formula  symmetry  system  method  remark  result
AuTlSb  Pna21  -  DFT (PBEsol)  -  DOS within ~0.4 eV of EF 0.311 states/eV per atom
Ti2NbMo3N6  R3  carbon substitutional on nitrogen (site 1 of 2), site fraction 1/24  DFT (r2SCAN)  -  DOS within ~0.4 eV of EF 0.334 states/eV per atom
Nb2V2CN3(11-20) surface  P3m1  film 7.2 angstroms in thickness  DFT (r2SCAN)  doubtful  surface formation energy 2.65 J/m²
MgBe2P2(11-20) surface  P-3m1  film 7.3 angstroms in thickness  HSEsol  doubtful: it includes the strain energy of another functional's geometry  surface formation energy 1.01 J/m²